Task: estimate the RPBE//rev-vdW-DF2 result for the reaction Ni(Me-amd)2(g) + H2(g) → Ni(s) + 2 HMe-amd(g) (HMe-amd: N,N'-dimethylacetamidine, Me-amd: N,N'-dimethylacetamidinate) (remark: this method missed its lab check, putting depositions too far uphill).
Answer: electronic reaction energy -1.45 eV, reaction free energy with each gas at 1 bar (200 °C) -1.37 eV, reaction free energy with each gas at 1 bar (300 °C) -1.40 eV and reaction free energy with each gas at 1 bar (400 °C) -1.42 eV

Task: estimate the scalar-relativistic r2SCAN result for a two-atom system of uncharged Tc and Tl in free space (lowest state identified, atoms colliding head-on, vs. initial relative kinetic energy) (remark: not checked against measurements; r2SCAN's free Tc atom has a configuration that isn't the lowest in CCSD(T); lacks spin-orbit coupling, which matters here).
Answer: distance of closest approach (at 1 eV) 2.090 Å, distance of closest approach (at 3 eV) 1.983 Å, distance of closest approach (at 10 eV) 1.788 Å, distance of closest approach (at 30 eV) 1.545 Å and distance of closest approach (at 100 eV) 1.247 Å

Task: estimate the HSE06 on r2SCAN geometries result for an In atom (bonded to 5 O; 3.15 Å from the defect) at interstitial H (charge -1; as H on metal; nearest metals Zn at 1.8 Å, In at 1.9 Å, Ga at 2.9 Å, Zn at 3.1 Å and In at 3.1 Å) in amorphous In-Ga-Zn-O (In:Ga:Zn = 3:2:1) (remark: such values missed their lab check, which had only other elements; a learned potential made the glass; usually not the lowest form at this charge).
Answer: quadrupole coupling C_Q of ¹¹⁵In 217 MHz

Task: estimate the r²SCAN result for an O atom (bonded to 2 In and 1 Ga; 3.04 Å from the defect) at an O vacancy (charge 0; the missing O was bonded to 2 Ga and 1 Zn; nearest metals Ga at 1.4 Å, Ga at 1.5 Å, Zn at 2.8 Å, In at 2.9 Å and In at 3.4 Å) in amorphous InGaZnO4 (remark: such values missed their lab check; a learned potential made the glass; includes a lasting rearrangement of the glass).
Answer: quadrupole coupling C_Q of ¹⁷O -5.06 MHz and field-gradient asymmetry η 0.66

Q: What does r²SCAN give for vanadium (V, which isn't a vacancy) on Si's site in beta-Si3N4 (P63/m) (in its lowest form at each charge) (remark: not checked against measurements)?
A: The transition level above valence band (+1/0) is 0.94 eV, the pressure coefficient of the transition level's height above the valence band (+1/0) is 11 meV/GPa and the pressure coefficient of the transition level's depth below the conduction band (+1/0) is 3 meV/GPa.

Task: estimate the optB88-vdW//PBE0-D3(BJ) result for the gas-phase reaction Al(N(CH3)2)F2 → AlHF2 + CH3NCH2 (remark: not checked against measurements).
Answer: reaction enthalpy at 298 K 162.6 kJ/mol

Q: What does LDA give for TiO2:Al (rutile, 2 Al_Ti + 1 V_O in 8 f.u.) ((110)-oriented film constrained to the IrO2 lattice, most stable arrangement tested, Cm phase, ideal rutile frame with a ≤ b, single-domain state at fixed strain and 0 K) (remark: the same calculation in r2SCAN+rVV10 missed its lab check; the cell is polar, so this may be a frozen ferroelectric's response; undoped rutile TiO2 comes out much too soft)?
A: The lowest principal static permittivity is 29.3, the middle principal static permittivity is 42.0 and the highest principal static permittivity is 43.2.

Q: What does r2SCAN+rVV10 give for hydroxylated α-Al2O3(0001), with 15.3 bridging OH per nm², after adsorbing 4.4 HCl per nm² (1.37 nm² cell) (remark: from a provisional projection)?
A: The mean Cl-H ICOHP (added Cl bonded to 1 H) is -6.18 eV and the mean Cl-H bond order ICOBI (added Cl bonded to 1 H) is 0.67.